crystal  space group  system  theory  result  expt.
alpha-PbO2-type MgF₂  -  Ag(Mg) center, site fraction 1/8  HSE  calculated largest spacing between adjacent energy levels near the Fermi level 4.478 eV; calculated E_gap (HOMO-LUMO) 2.451 eV; total spin magnetic moment of the cell 1 μ_B; largest single-site spin moment (m_max) 0.688 μ_B  undoped MgF2 (P42/mnm): optical gap = 11.8 eV (single crystal, approximate one-photon absorption edge)
Ta₂NbW₂Mo₄  No. 12  (100) facet, 6.4 Å slab  r²SCAN  E_vac − E_F 4.3 eV  -
AgCu₂AsS₄  No. 31  -  HSEsol  lowest photon energy hν with α ≥ 10 μm⁻¹ 1.947 eV; R at 589 nm 29.90 %; 589 nm refractive index 3.362; 589 nm extinction coefficient 0.399; 193 nm refractive index 2.238; 193 nm extinction coefficient 1.301  -
PdSe6I2  P-1  sheet, 4 layers  HSE06+D3  conduction band minimum below the vacuum level 4.4 eV  -